Calculated properties

Q: What does r2SCAN + Boltzmann transport with a constant relaxation time give for LaIr2Ge2 in P4/nmm (r2SCAN structure) (remark: this method missed its lab check on Hall coefficients for a constant mean free path; a component's sign depends on the scattering that is assumed; so anisotropic that a polycrystal's value can lie far from the mean)?
A: The ordinary weak-field Hall coefficient at 295 K (negative if electron-like) (field along a) is 5.58 ×10⁻¹⁰ m³/C, the ordinary weak-field Hall coefficient at 295 K (negative if electron-like) (field along c) is -0.054 ×10⁻¹⁰ m³/C and the ordinary weak-field Hall coefficient at 295 K (negative if electron-like) (averaged over directions) is 3.70 ×10⁻¹⁰ m³/C.

Task: estimate the transition-state theory on HSE06-D3(BJ)//r2SCAN+rVV10 result for the reaction O-H* + Ru(EtCp)2 → O-Ru(EtCp)* + EtCpH (Ru(EtCp)2 = bis(ethylcyclopentadienyl)ruthenium) at a full inhibitor layer of (diethylamino)trimethylsilane (bound by SiMe3(NEt2) + H* → SiC3H9* + C4H11N; 2.8 per nm²), less one molecule per cell, on a-SiO<sub>2</sub> with an OH site density of 4.1 sites/nm² (A = 1.45 nm², P = 10 Pa) (remark: not checked against measurements; one patch of a glass that a learned potential made; the slab has a lower form; with estimated vibrations).
Answer: log10 of the net rate per site in s⁻¹, ignoring competing reactions (150 °C) -25.1, log10 of the net rate per site in s⁻¹, ignoring competing reactions (250 °C) -20.9 and log10 of the net rate per site in s⁻¹, ignoring competing reactions (350 °C) -18.1

Task: estimate the HSE result for a Ga atom occupying a Zn lattice site in Zn<sub>2</sub>SnO<sub>4</sub> in P4<sub>1</sub>22, tetragonal (site 4a, first coordination shell 6 × O, average site–O distance 2.13 Å).
Answer: distance from the Ga atom to its nearest neighbour, O (charge +1) 1.96 Å and displacement of the Ga atom from the lattice site (charge +1) 0.04 Å

Task: estimate the r²SCAN result for an O atom (bonded to 1 In and 2 Zn; 2.65 Å from the defect) at an O vacancy (charge +2; the missing O was bonded to 2 In and 2 Zn; nearest metals In at 2.2 Å, Zn at 2.2 Å, Zn at 2.2 Å, In at 2.3 Å and Zn at 3.6 Å) in amorphous In-Ga-Zn oxide (In:Ga:Zn = 5:1:6) (remark: such values missed their lab check; a learned potential made the glass; includes a lasting rearrangement of the glass).
Answer: quadrupole coupling C_Q of ¹⁷O 4.40 MHz and field-gradient asymmetry η 0.85